Computed values

Within MACE-MPA-0 (machine-learned potential), B2 AlCo in Pm-3m (remark: without LO-TO splitting) is found to have an ω_max(Γ) of 289 cm⁻¹.